| Compound | Space group | Case | Functional | Remark | Surface energy [J/m^2] |
|---|---|---|---|---|---|
| Rh4CuAl5 | P4/mmm | (101) surface, 11.6 Å film | optB88-vdW | doubtful: it includes the strain energy of another functional's geometry | 2.61 |